Calculations on PbCd<sub>2</sub>SeS<sub>2</sub> in Cm, No. 8 with PBEsol (remark: doubtful: the cell and its end members may not have kept one structure) yield a mixing energy relative to PbCd<sub>2</sub>S<sub>3</sub> and PbCd<sub>2</sub>Se<sub>3</sub> in the Imm2 structure of -0.694 meV atom⁻¹.